Calculated properties

Within r2SCAN+rVV10, C2H4 adsorbed on fluorinated wurtzite ZnO(10-10), with 11.9 F per nm² (coverage 0.75 per nm², intact) (remark: the surface is metastable, as it has a lower form; a bond of the surface opens) is found to have a shortest adsorbate–surface C–Zn distance of 2.29 Å, a largest C-C bond length change, adsorbed minus free molecule of 0.021 Å and a largest C-H bond length change upon adsorption of 0.004 Å.